DFT results

When the complex formed by substitutional F on the O site and substitutional Y on the Hf site in baddeleyite-type hafnium(IV) oxide (charge -1, spin 1/2, on the O site with 3 Hf at a mean 2.08 Å, about C1 symmetry, nucleus: Hf with 7 O at 2.07 to 2.25 Å, 3.19 Å from the atom with the most spin) is calculated with r2SCAN on HSE06 geometries, the atomic spin population (Voronoi partitioning) is 0.159 electrons.
When the complex formed by substitutional F on the O site and substitutional Ti on the Hf site in ordered Hf0.5Zr0.5O2 (Pc, No. 7) (polar orthorhombic phase, Hf and Zr in alternate (001) planes, charge -1, spin 1, on the O site with 2 Hf and 1 Zr at a mean 2.11 Å, about C1 symmetry, nucleus: Zr with 7 O at 2.05 to 2.26 Å, 3.89 Å from the atom with the most spin) is calculated with PBEsol on HSE06 geometries, the atomic spin population (Voronoi partitioning) is 0.012 electrons.
We ran PBEsol on HSE06 geometries on substitutional Zn on the Si site in zinc-blende Si0.5Ge0.5 (F-43m, No. 216) (an ordered alloy, charge -1, spin 1/2, about Cs symmetry, nucleus: Si with 4 Ge at 2.40 to 2.41 Å, 6.05 Å from the atom with the most spin, mean of 2 alike) (remark: probably depends on the cell's size) and found that its atomic spin population (Voronoi partitioning) is 0.024 electrons.
We ran HSE06 on the complex formed by substitutional Sc on the Si site and substitutional Ti on the Si site in 4H-carborundum (4H polytype, charge 0, spin 1/2, on the quasi-cubic site of Si and the quasi-cubic site of Si, about C1 symmetry, nucleus: Si with 4 C at 1.86 to 1.88 Å, 1.86 Å from the atom with the most spin, mean of 2 alike) and found that its atomic spin population (Voronoi partitioning) is 0.002 electrons, its s contribution to the site's PAW-sphere spin magnetisation is -0.003 electrons, its net p-electron spin within the atom's projector augmented-wave sphere is -0.007 electrons and its integrated d spin density inside the atomic PAW sphere is 0.010 electrons.